[r2SCAN] Hf₂GeN₄ (#122): lattice constant a = 7.339 Å, lattice constant c = 6.621 Å, density = 9.046 g/cm³, mean distance to the nearest neighbour = 1.916 Å, shortest distance from N to its first shell of neighbours = 1.856 Å, longest distance from N to its first shell of neighbours = 2.177 Å
[rVV10] Ga₇AlSe₈ (#156): formation energy = -0.58 eV/atom
[PBEsol] Al₄PAs₂Sb (#121): volume = 23.6 Å³/atom
[HSE06] Pb₂CaMoO₆ (#12): mean distance from the Pb site to its 12 nearest neighbours = 2.936 Å